First-principles data

Calculations on CsCl-type CoHf with DFT-LDA (remark: not the ground state; doubtful) yield a magnetic moment per atom of 0.0 μ_B/atom.
Calculations on Na2Ti2Sb2O (I4/mmm) (+1.2% biaxial strain in the (110) plane) with DFT-LDA yield a magnetic moment per atom of 0.0 μ_B/atom.
Calculations on C14 Mn2Ti (under biaxial strain of -1.2% in the (0001) plane) with r2SCAN meta-GGA yield a magnetic moment per atom of 1.5 μ_B/atom.
With DFT (PBEsol), we obtain for Sn6Mn6Hf (P6/mmm, hexagonal) (antiferromagnetic order between adjacent (10-11) planes) a magnetic moment per atom of 0.0 μ_B/atom.
Calculations on VMo2WSe8 (P-6m2, hexagonal) (under biaxial strain of +1.5% in the (0001) plane) with DFT (PBE) yield a magnetic moment per atom of 0.1 μ_B/atom.
With HSEsol, we obtain for SbFeO3 (R3c, rhombohedral) a magnetic moment per atom of 0.0 μ_B/atom.
Calculations on monoclinic CuF2 (-4.5% strain along the [001] axis, no transverse cell relaxation) with r2SCAN meta-GGA (remark: not the ground state) yield a magnetic moment per atom of 0.3 μ_B/atom.
Calculations on ordered VS0.5Se1.5 (P3m1, trigonal) (under biaxial strain of +2% in the (0001) plane) with optB86b-vdW yield a magnetic moment per atom of 0.3 μ_B/atom.
With optB88-vdW, we obtain for ReVS4 (P-3m1, trigonal) (+1.5% (0001) biaxial strain, out-of-plane dimension fixed) a magnetic moment per atom of 0.1 μ_B/atom.
Calculations on Ni3CdO4 (Pm-3m, cubic) with DFT (PBEsol) yield a magnetic moment per atom of 0.7 μ_B/atom.
Calculations on CdMn2Ti2Ge7 (I-4m2, tetragonal) with DFT (PBE) yield a magnetic moment per atom of 0.0 μ_B/atom.
With PBE+U, we obtain for Lu3Sb3V2O14 (C2, monoclinic) a magnetic moment per atom of 0.0 μ_B/atom.